Calculated properties

formula; space group; case; method; remark; result
SiSn; C2; (100) face, 13.2 Å film, hydrogen-capped; PBEsol; -; ionization energy 4.65 eV
cesium strontium bromide; R-3; (11-20) face, 8.1 Å film; BLYP; -; electron affinity 1.51 eV
HfZr4Se10; C2/m; neutral selenium vacancy (VSe) (site 1 of 5), 30-atom cell; optB88-vdW; doubtful; "net spin moment of the cell 0.289 μB; largest spin moment on one atom 0.035 μB"
AlB2-type zirconium diboride; P6/mmm; (10-11) face, 6.5 Å film; r²SCAN+SOC; -; surface energy 2.92 J/m2